| formula | method | remark | barrier height ΦBn [eV] | barrier height ΦBp [eV] |
|---|---|---|---|---|
| Ru4Si3(010) on a TiS3(001) substrate | r²SCAN+rVV10 with HSE06 band edges | this method failed a lab check: a barrier's change between two metals on one substrate | 0.108 | 0.978 |